Simulation summary

- cubic CaZnGa4O8 (F-43m): GGA-PBEsol G_VRH 52.65 GPa, polycrystalline Young's modulus (Hill) 143.0 GPa, highest phonon frequency at q = 0 for the cell used in the calculation 734.6 cm-1, ΔE_mix vs. Fd-3m ZnGa2O4 and Fd-3m CaGa2O4 14.20 meV/atom, Poisson's ratio from the Hill-averaged bulk and shear moduli 0.358, isotropic aggregate V_P 6.603 km s⁻¹
- LaZnSi (P63/mmc): PET-OMat-S (machine-learned potential) G_VRH 54.32 GPa, polycrystalline Young's modulus (Hill) 130.9 GPa, elastic constant C11 156.2 GPa, elastic constant C12 40.20 GPa, elastic constant C13 42.90 GPa, elastic constant C33 109.1 GPa
- tetragonal AgGa2PTe2 (I-4m2): SevenNet-0 (machine-learned potential) G_VRH 15.63 GPa, polycrystalline Young's modulus (Hill) 41.97 GPa, elastic constant C11 65.57 GPa, elastic constant C12 26.43 GPa, elastic constant C13 37.25 GPa, elastic constant C33 70.67 GPa
- orthorhombic PbSn3Se4 (Cmmm): GGA-PBEsol G_VRH 30.64 GPa, polycrystalline Young's modulus (Hill) 77.62 GPa, Poisson's ratio from the Hill-averaged bulk and shear moduli 0.267, isotropic aggregate V_P 3.761 km s⁻¹, v_t (polycrystal) 2.121 km s⁻¹, Debye temperature Θ_D from the average sound velocity 234.8 K
- rhombohedral Zr5C (R-3m): PET-OMAD-S (machine-learned potential) G_VRH 17.49 GPa, polycrystalline Young's modulus (Hill) 49.28 GPa, elastic constant C11 155.4 GPa, elastic constant C12 75.01 GPa, elastic constant C13 56.77 GPa, elastic constant C33 131.8 GPa
- Cd3Mg2STe4 (Imm2): PET-OMAD-S (machine-learned potential) G_VRH 12.77 GPa, polycrystalline Young's modulus (Hill) 34.68 GPa, Poisson's ratio from the Hill-averaged bulk and shear moduli 0.358, isotropic aggregate V_P 3.447 km s⁻¹, v_t (polycrystal) 1.622 km s⁻¹, Debye temperature Θ_D from the average sound velocity 171.6 K
- trigonal TlGeSbBr6 (P312): PET-OMat-S (machine-learned potential) G_VRH 4.82 GPa, polycrystalline Young's modulus (Hill) 12.84 GPa, elastic constant C11 23.68 GPa, elastic constant C12 13.34 GPa, elastic constant C13 8.90 GPa, elastic constant C33 13.14 GPa
- rhombohedral KLi6AsO6 (R-3m): PET-OMAD-S (machine-learned potential) G_VRH 54.24 GPa, polycrystalline Young's modulus (Hill) 136.1 GPa, elastic constant C11 161.6 GPa, elastic constant C12 67.68 GPa, elastic constant C13 44.76 GPa, elastic constant C33 196.5 GPa
- BeZnSn2As4 (I-4): PET-OMat-S+D3(BJ) (machine-learned potential) G_VRH 33.74 GPa, polycrystalline Young's modulus (Hill) 85.77 GPa, elastic constant C11 90.48 GPa, elastic constant C12 49.36 GPa, elastic constant C13 46.88 GPa, elastic constant C33 94.30 GPa
- monoclinic Na2ZnSnSTe3 (Cm): PET-OMat-S (machine-learned potential) G_VRH 6.90 GPa, polycrystalline Young's modulus (Hill) 18.95 GPa, Poisson's ratio from the Hill-averaged bulk and shear moduli 0.373, isotropic aggregate V_P 2.934 km s⁻¹, v_t (polycrystal) 1.322 km s⁻¹, Debye temperature Θ_D from the average sound velocity 137.2 K
- LiZr3 (P63/mmc): PET-OMAD-S (machine-learned potential) G_VRH 29.81 GPa, polycrystalline Young's modulus (Hill) 78.58 GPa, elastic constant C11 118.5 GPa, elastic constant C12 53.69 GPa, elastic constant C13 49.11 GPa, elastic constant C33 108.0 GPa
- cubic RbSrMg4 (F-43m): GGA-PBEsol G_VRH 11.70 GPa, polycrystalline Young's modulus (Hill) 29.67 GPa, elastic constant C11 35.34 GPa, elastic constant C12 14.23 GPa, elastic constant C44 12.54 GPa, Poisson's ratio from the Hill-averaged bulk and shear moduli 0.268
- tetragonal MgHg4STe4 (I-4m2): MACE-MPA-0 (machine-learned potential) G_VRH 14.04 GPa, polycrystalline Young's modulus (Hill) 37.43 GPa, elastic constant C11 63.10 GPa, elastic constant C12 18.55 GPa, elastic constant C13 31.25 GPa, elastic constant C33 46.95 GPa
- orthorhombic Ti4ZnPd (Cmmm): GGA-PBEsol G_VRH 50.03 GPa, polycrystalline Young's modulus (Hill) 133.8 GPa, Poisson's ratio from the Hill-averaged bulk and shear moduli 0.337, isotropic aggregate V_P 5.634 km s⁻¹, v_t (polycrystal) 2.792 km s⁻¹, Debye temperature Θ_D from the average sound velocity 372.9 K
- tetragonal Na2GeMoN4 (I-4): PET-OMat-S+D3(BJ) (machine-learned potential) G_VRH 41.97 GPa, polycrystalline Young's modulus (Hill) 107.8 GPa, elastic constant C11 143.3 GPa, elastic constant C12 40.81 GPa, elastic constant C13 68.64 GPa, elastic constant C33 110.0 GPa
- BaGe2O3 (Imma): SevenNet-l3i5 (machine-learned potential) G_VRH 10.39 GPa, polycrystalline Young's modulus (Hill) 28.32 GPa, Poisson's ratio from the Hill-averaged bulk and shear moduli 0.363, isotropic aggregate V_P 3.206 km s⁻¹, v_t (polycrystal) 1.489 km s⁻¹, Debye temperature Θ_D from the average sound velocity 185.4 K
- hexagonal WNi3 (P6_3/mmc): MACE-MPA-0 (machine-learned potential) G_VRH 89.82 GPa, polycrystalline Young's modulus (Hill) 236.7 GPa, elastic constant C11 336.1 GPa, elastic constant C12 146.7 GPa, elastic constant C13 144.4 GPa, elastic constant C33 410.4 GPa
- hexagonal LaIr3Zn2 (P6/mmm): SevenNet-0 (machine-learned potential) G_VRH 35.75 GPa, polycrystalline Young's modulus (Hill) 99.32 GPa, elastic constant C11 174.3 GPa, elastic constant C12 115.2 GPa, elastic constant C13 125.9 GPa, elastic constant C33 314.0 GPa
- trigonal Ca2CdI6 (P-31m): PET-OMat-S+D3(BJ) (machine-learned potential) G_VRH 7.76 GPa, polycrystalline Young's modulus (Hill) 19.85 GPa, elastic constant C11 33.19 GPa, elastic constant C12 11.02 GPa, elastic constant C13 7.84 GPa, elastic constant C33 19.82 GPa
- monoclinic TaWRu4Ag2 (C2/m): PET-MAD-S 1.6 (machine-learned potential) G_VRH 101.7 GPa, polycrystalline Young's modulus (Hill) 267.1 GPa, Poisson's ratio from the Hill-averaged bulk and shear moduli 0.313, isotropic aggregate V_P 5.223 km s⁻¹, v_t (polycrystal) 2.723 km s⁻¹, Debye temperature Θ_D from the average sound velocity 368.6 K
- tetragonal Cu2FeI4 (I-42m): MACE-MPA-0 (machine-learned potential) G_VRH 9.37 GPa, polycrystalline Young's modulus (Hill) 23.77 GPa, highest phonon frequency at q = 0 for the cell used in the calculation 187.1 cm-1, Poisson's ratio from the Hill-averaged bulk and shear moduli 0.268, isotropic aggregate V_P 2.433 km s⁻¹, v_t (polycrystal) 1.370 km s⁻¹
- hexagonal TiAlSi (P-62m): PET-OMAD-S (machine-learned potential) G_VRH 64.48 GPa, polycrystalline Young's modulus (Hill) 166.0 GPa, elastic constant C11 223.3 GPa, elastic constant C12 100.2 GPa, elastic constant C13 81.77 GPa, elastic constant C33 200.2 GPa
- orthorhombic InGaAlSb3 (Cmc2_1): PET-MAD-S 1.6 (machine-learned potential) G_VRH 25.18 GPa, polycrystalline Young's modulus (Hill) 64.07 GPa, Poisson's ratio from the Hill-averaged bulk and shear moduli 0.272, empirical-model Hv 3.802 GPa, isotropic aggregate V_P 3.959 km s⁻¹, v_t (polycrystal) 2.214 km s⁻¹
- hexagonal Ta4Mo3 (P6/mmm): PET-OMat-S (machine-learned potential) G_VRH 71.77 GPa, polycrystalline Young's modulus (Hill) 193.2 GPa, elastic constant C11 328.8 GPa, elastic constant C12 142.6 GPa, elastic constant C13 163.2 GPa, elastic constant C33 288.5 GPa